Simulation summary

Tc8Co [I4/mmm] | r2SCAN | largest atomic moment 2.02 μB | magnetisation 0.19 T | size of the spin polarisation at Fermi level 17 % | lead of parallel spins over the best other order 17 meV per magnetic atom